First-principles data

According to r2SCAN, Pd₆Te (space group R3̄m, No. 166) has a reflectance at 450 nm of 56 %, a reflectance at 550 nm of 58 %, a reflectance at 633 nm of 63 % and a reflectance at 650 nm of 63 %.